Simulation summary

* CrNbCN (space group P4/mmm), neutral C vacancy, 32-atom cell, from the pure elements: DFT-r2SCAN (remark: doubtful: it includes the strain energy of another functional's geometry) formation enthalpy 0.7 eV